Simulation summary

Within r2SCAN, AlVNa2O4 [C2/m] ((001)-layered antiferromagnetic order) is found to have a net magnetic moment μ of 0.00 μB per atom. Within r2SCAN, NiPdCoRu [Pmmm] is found to have a net magnetic moment μ of 1.36 μB per atom. Within PBEsol, Ni2FeMn [P4/mmm] is found to have a net magnetic moment μ of 0.00 μB per atom. Within PBE+U, HfFe5La3O14 [P321] is found to have a net magnetic moment μ of 0.22 μB per atom. Within r2SCAN, MnFeCo2Ni4 [Pmm2] (-2% uniaxial strain along [100]) is found to have a net magnetic moment μ of 1.61 μB per atom. Experiment gives unstrained AlCo2Cr (Fm-3m) a saturation moment per atom of 0.388 μB. L21 AlCo2Cr (ε_biax = +1.5% in the (111) plane) was studied in PBEsol, where its net magnetic moment μ equals 0.75 μB per atom. ZnMnO2 [P3m1] (-0.8% uniaxial deformation along [1-100]) was studied in PBEsol (remark: not the ground state), where its net magnetic moment μ equals 1.24 μB per atom. Within HSE06, an isolated sheet of Bi2MnSe2Te2 is found to have a net magnetic moment μ of 0.71 μB per atom.